Computed values

Formula; System; Method; Remark; C 1s CLS (reference: C bonded to H, 2 C and Ru in RuCp2 gas, adsorbate-free surface WF added) [eV]
pristine RuAl (110) facet; "C atom (in C10H9Ru; bonded to H and 2 C, and to 2 Ru of the surface) of reacted RuCp2 (split into C10H9Ru (on Al and Ru) and H (on Ru)), coverage 1.00 per nm²"; RPBE ΔSCF on r2SCAN+rVV10 geometries; "not checked against measurements; other products may be lower"; -0.73